Task: estimate the LDA result for ordered BaZr0.5Ti0.5O3 (space group P4/mmm) (uniaxial strain ε = -1% along [110]).
Answer: E_strained − E_unstrained 1.223 meV per atom and uniaxial stress σ (positive in tension) -2.743 GPa

Q: What does EAM (force field) give for Co2NiPdPt2 (space group C2/m) (+1% equibiaxial strain in (001), other strain components zero)?
A: The E_strained − E_unstrained is 3.797 meV per atom and the ⟨σ∥⟩ (tension positive) is 4.658 GPa.

Task: estimate the LDA result for NaCl-type sodium iodide (biaxial ε∥ = +1.6%, (110) plane).
Answer: E_strained − E_unstrained 1.845 meV per atom and ⟨σ∥⟩ (tension positive) 0.590 GPa

Task: estimate the BLYP result for gamma-CuBr (space group F-43m) (-0.8% uniaxial strain along [110]).
Answer: E_strained − E_unstrained 0.166 meV per atom and uniaxial stress σ (positive in tension) -0.230 GPa

Q: What does r²SCAN+D3(BJ) give for ordered In0.75Ga0.25Te0.5Se0.5 (space group P3m1) (biaxial ε∥ = +1.6%, (0001) plane)?
A: The E_strained − E_unstrained is 3.555 meV per atom and the ⟨σ∥⟩ (tension positive) is 1.142 GPa.

Task: estimate the SevenNet-l3i5+D3(BJ) (machine-learned potential) result for ordered InTe0.5Se0.5 (space group Cm) (under +1.12% shear between [001] and [010]).
Answer: E_strained − E_unstrained 0.174 meV per atom and τ_shear 0.154 GPa

Task: estimate the MACE-MPA-0 (machine-learned potential) result for Cd2PtZn (space group P4/mmm) (-3.6% equibiaxial strain in (001), other strain components zero).
Answer: E_strained − E_unstrained 25.77 meV per atom and ⟨σ∥⟩ (tension positive) -6.967 GPa

Q: What does PET-OMat-S+D3(BJ) (machine-learned potential) give for F2HP (space group P2_12_12_1) (biaxial ε∥ = -1.5%, (001) plane)?
A: The E_strained − E_unstrained is 0.545 meV per atom and the ⟨σ∥⟩ (tension positive) is -0.469 GPa.

Q: What does MACE-MPA-0+D3(BJ) (machine-learned potential) give for alpha-O8P2Sr3 (uniaxial strain ε = -1% along [11-20])?
A: The E_strained − E_unstrained is 0.461 meV per atom and the uniaxial stress σ (positive in tension) is -1.151 GPa.

Task: estimate the r2SCAN result for ordered CaBr1.5Cl0.5 (space group Pm) (uniaxial strain ε = -1.2% along [001]).
Answer: E_strained − E_unstrained 0.289 meV per atom and uniaxial stress σ (positive in tension) -0.238 GPa

Task: estimate the PET-OMat-S (machine-learned potential) result for TiGeSi (space group F222) (-2% uniaxial strain along [001]).
Answer: E_strained − E_unstrained 6.107 meV per atom and uniaxial stress σ (positive in tension) -6.525 GPa

Task: estimate the rigid-ion Morse (force field) result for zirconium orthogermanate (space group Cmmm) (uniaxial strain ε = +2% along [100]).
Answer: E_strained − E_unstrained 4.713 meV per atom and uniaxial stress σ (positive in tension) 6.757 GPa

Task: estimate the PBE result for aluminium antimonide (space group Cmcm) (+3% [010] uniaxial strain, lateral dimensions fixed) (remark: doubtful).
Answer: E_strained − E_unstrained 2.051 meV per atom

Q: What does PET-MAD-S 1.6 (machine-learned potential) give for monoclinic cobalt diantimonide (+1% [100] uniaxial strain, lateral dimensions fixed)?
A: The E_strained − E_unstrained is 1.225 meV per atom and the uniaxial stress σ (positive in tension) is 1.934 GPa.

Q: What does MACE-MPA-0 (machine-learned potential) give for Ag4Cd2MgSn (space group R-3m) (uniaxial strain ε = -1% along [0001])?
A: The E_strained − E_unstrained is 0.414 meV per atom and the uniaxial stress σ (positive in tension) is -0.679 GPa.

Task: estimate the PBEsol result for GaInS3 (space group R3c) (+3% equibiaxial strain in (0001), other strain components zero).
Answer: E_strained − E_unstrained 22.04 meV per atom and ⟨σ∥⟩ (tension positive) 5.452 GPa

Q: What does PBE+D3(BJ) give for ordered W0.25Mo0.75Se2 (space group P-6m2) (uniaxial strain ε = +1% along [1-100])?
A: The E_strained − E_unstrained is 1.081 meV per atom and the uniaxial stress σ (positive in tension) is 1.740 GPa.

Task: estimate the PBEsol result for Si2N2O (space group Cmc21) (-1.5% biaxial strain in the (010) plane).
Answer: E_strained − E_unstrained 5.673 meV per atom and ⟨σ∥⟩ (tension positive) -4.810 GPa

Q: What does MACE-MPA-0 (machine-learned potential) give for Co3MoNb3Ru5 (space group Pmm2) (uniaxial strain ε = +1% along [001])?
A: The E_strained − E_unstrained is 0.664 meV per atom and the uniaxial stress σ (positive in tension) is 1.514 GPa.

Q: What does PBE give for Co4GeSi3 (space group R3) (+1% biaxial strain in the (0001) plane, other dimensions held)?
A: The E_strained − E_unstrained is 3.008 meV per atom and the ⟨σ∥⟩ (tension positive) is 4.501 GPa.

Task: estimate the r2SCAN result for a 2D form of BiInSe3 (both in-plane lattice constants changed by +1.6%).
Answer: E_strained − E_unstrained 4.439 meV per atom and mean in-plane stress (σxx + σyy)/2 (negative in compression) 1.500 N/m

Q: What does Tersoff (force field) give for ordered Si0.5Ge0.5 (space group Pmma) (under +3.6% shear between [010] and [100])?
A: The E_strained − E_unstrained is 3.556 meV per atom and the τ_shear is 1.482 GPa.

Q: What does MACE-MPA-0 (machine-learned potential) give for TiBiRu2O6 (space group R3) (+2% biaxial strain in the (11-20) plane)?
A: The E_strained − E_unstrained is 2.982 meV per atom and the ⟨σ∥⟩ (tension positive) is 2.293 GPa.

Q: What does PET-OMat-S (machine-learned potential) give for Sc5AlN6 (space group C2/m) (-1.5% biaxial strain in the (001) plane, other dimensions held)?
A: The E_strained − E_unstrained is 8.048 meV per atom and the ⟨σ∥⟩ (tension positive) is -8.074 GPa.